a single Mn adatom on Rh(111) under 1.5% of biaxial tension by transition-state theory on r²SCAN+rVV10 with PBEsol's prefactor (remark: not checked against measurements; the slab's magnetism may be an artefact) → per-path rate constant for hopping in the lowest-barrier direction at 25 °C 2e+10 s⁻¹, per-path rate constant for hopping in the lowest-barrier direction at 100 °C 5.2e+10 s⁻¹
the reaction H2* → 2 H* on Al/Co-terminated CoAl(110) precovered with 14.3 Al per nm², 0.91 nm² cell by r²SCAN+rVV10//rev-vdW-DF2 (remark: the same calculation in rev-vdW-DF2 missed its lab check on clean surfaces' barriers; the slab's lower magnetic state isn't used; the clean surface's value is doubtful; it binds differently on the clean surface) → ΔΔE_TS (covered − clean, each vs. gas phase) 0.61 eV
pristine (111) facet of Ir, ordered monolayer of the phosphonic acid C11H23O3P (R-PO(OH)2 → RPO3H* + ½ H2, R = undec-10-enyl), 5.24 molecules per nm², 1 per cell by r²SCAN+rVV10 on rev-vdW-DF2 geometries (remark: this kind of calculation missed its lab check; such changes were mostly too negative) → Φ_coated − Φ_uncoated -2.29 eV
gas-phase dissociation YCp2(SH)⁻ → YCp2 + SH⁻ by ωB97M-V//ωB97X-D3(BJ) (remark: not checked against measurements) → fragmentation energy at 0 K 2.40 eV
H-saturated 4H-SiC(000-1), where each top C atom holds one H, etch step (*Si)3CH + Br(g) → (*Si)3C• + HBr(g) (Br• taking H), 0.98 nm² cell by HSE06-D3(BJ)//r²SCAN+rVV10 (remark: not checked against measurements; on the hexagonally stacked one of this polytype's two terraces; without the halogen atom's spin-orbit coupling) → ΔE (separated reactants → separated products) 0.50 eV
W30Si45N25 as a non-crystalline solid, melt-quenched, atoms at rest by r²SCAN + Kubo-Greenwood on PBEsol geometries (remark: this method missed its lab check on glasses; the true value may be far higher, owing to localization; glasses richer in Si come out far too low; quenched so fast that a real film may be bonded otherwise; not fully relaxed; a learned potential made the glass) → electrical resistivity in the T → 0 limit 416 μΩ cm
Al(CH3CH(CH2)CH3)2(dmap) adsorbed on Al/Cu-terminated η2-CuAl(001) (axes b < c < a), dmap: 1-dimethylamino-2-propoxide by detailed balance with unit sticking on optB88-vdW//rev-vdW-DF2 (remark: the same calculation in rev-vdW-DF2 missed its lab check on binding energies) → desorption rate constant at 200 °C, log10(k/s⁻¹) -6.4, desorption rate constant at 300 °C, log10(k/s⁻¹) -1.9, desorption rate constant at 400 °C, log10(k/s⁻¹) 1.3
amorphous multicomponent oxide with In, Ga and Zn cations in a mole ratio of 3:2:1, O atom (bonded to 1 In, 1 Ga and 2 Zn; 3.97 Å from the defect) at interstitial H (charge +1; as a hydroxyl; nearest metals Ga at 2.2 Å, Ga at 2.4 Å, Zn at 2.5 Å, In at 3.0 Å and In at 3.0 Å) by r²SCAN (remark: not checked against measurements; a learned potential made the glass; without the cell's charged background, about 0.2 eV higher per unit of positive charge; with the core hole its sign may differ) → O 1s binding energy shift without final-state effects, relative to the O average in the defect-free film 0.27 eV, initial-state chemical shift of the O 1s XPS binding energy from the same atom's defect-free value 0.04 eV
B at the Σ5 (001) twist grain boundary in fcc Cu, interstitial, 3.13 solute atoms per nm² by r²SCAN (remark: the solute changed the boundary's structure) → minimum B-Cu internuclear distance 2.12 Å, net Bader charge of the B solute atom -0.39 e, change in grain boundary normal expansion with respect to the clean boundary 0.07 Å
HfO2 (Pca21), W on Hf's site, net spin 2 μB at charge -2 and 1 μB at charge -3 by HISS (remark: one charge is never the lowest (negative U); such values missed their lab check) → vertical photoionization energy for electron emission from charge state -3 2.41 eV, classical (Franck-Condon) emission energy for radiative hole capture at charge -3 4.56 eV
complex of WH2(O)F2 with SiH3F formed when WH(O)F3 and SiH4 exchange ligands in the gas phase, singlet by PBE0-D3(BJ)//ωB97X-D3(BJ) (remark: not checked against measurements) → relative enthalpy ΔH at 298 K (isolated reactants taken as zero) -25.3 kJ/mol
TiSi (Pnma, #62), random substitution of silicon by titanium, 3.1 per 100 lattice sites, or 6% of the Si sites, begun with parallel moments by LDA on PBEsol geometries (remark: relaxed without spin) → magnetic moment magnitude averaged over atoms 0.00 μ_B, maximum magnitude of the on-site magnetic moment 0.00 μ_B